Simulation summary

Calculations on BiInSeS2 (space group P21/m) with r2SCAN yield a shear modulus of 15 GPa and a Young's modulus of 39 GPa.
With r2SCAN+rVV10, we obtain for hexagonal Nb3NiS6 (space group P6_322) a largest atomic moment of 1.18 μB, a magnetisation of 0.00 T, a size of the spin polarisation at Fermi level of 0.00 % and a lead of parallel spins over the best other order of -15 meV per magnetic atom.